When Fe5Al6 [Immm] is calculated with mBEEF, the density of states within about 0.4 eV of the Fermi level is 0.578 states/eV per atom, the spin polarisation near the Fermi level is -29.24 % and the largest spin moment on one atom is 2.068 μB.

We ran PET-OMat-S (machine-learned potential) on a (100)-oriented RbCuCl₃ surface [I4/mcm, #140] (thickness t = 7.0 Å) and found that its surface energy is 0.07 J/m².

When a neutral Cl vacancy (6-fold site) in Rb2NaIrCl6 [I4/m] (30-atom cell) is calculated with DFT-LDA, the calculated widest gap near the Fermi level is 0.458 eV and the calculated gap between filled and empty levels is 0.458 eV.

We ran GGA-PBEsol on a (100)-oriented Fe₂NiGa surface [I4/mmm, #139] (thickness t = 5.2 Å) and found that its density of states within about 0.2 eV of the Fermi level is 1.016 states/eV per atom, its spin polarisation near the Fermi level is -64.10 % and its largest spin moment on one atom is 2.653 μB.

We ran SOGGA on the V_Hf⁰ defect in HfNbRh₆ [P4/mmm, #123] (periodic cell with 32 atoms) and found that its density of states within about 0.4 eV of the Fermi level is 0.922 states/eV per atom.

When the S_W⁰ defect in a sheet of WMoS₄ (periodic cell with 24 atoms) is calculated with rSCAN, the electron affinity is 5.32 eV.

When a (110)-oriented slab of CdSnSb₂ (thickness ≈ 14 Å, As substituted for the outermost Sb) is calculated with HSEsol, the ionization energy is 4.96 eV.

When Pt substituting for Ta in C15 TaCo2 [Fd-3m] (1 in 8) is calculated with r²SCAN, the lattice constant a is 6.739 Å, the mean distance from the doped site to its 16 nearest neighbours is 2.792 Å and the change in volume per atom is -0.717 %.

We ran PET-OMat-S (machine-learned potential) on PuZnGa [Imma, #74] and found that its bulk modulus is 68 GPa.

When Sc₆Pt₄AlGa [C2/m, #12] is calculated with MACE-MPA-0 (machine-learned potential), the formation energy is -1.04 eV per atom.

When the (001) surface of CaCrO3 [Pnma] (10.5 Å film) is calculated with r²SCAN (remark: not the ground state), the mean distance to the nearest neighbour is 1.929 Å, the distance between the film's outermost nuclei is 9.855 Å and the shortest distance between two atoms is 1.688 Å.

We ran r²SCAN on Sc₂GeTe₄ [C2/m, #12] and found that its lattice constant a is 15.53 Å, its lattice constant b is 4.164 Å and its lattice constant c is 7.248 Å.